Simulation summary

Formula	Space group	Method	Remark	ΔH_mix relative to SiS2 (I-42d) and SiSe2 (I-42d) [meV atom⁻¹]
Si2SeS3	C2	HSE06	doubtful: it includes the strain energy of another functional's geometry	5.306
Si2Se3S	C2	HSE06	doubtful: it includes the strain energy of another functional's geometry	5.069